Calculations on ordered SrSe0.5S0.5 (P4/mmm) (3 + 3 superlattice) with DFT (PBE) yield a hole mass (harmonic mean over directions) of 0.500 m_e.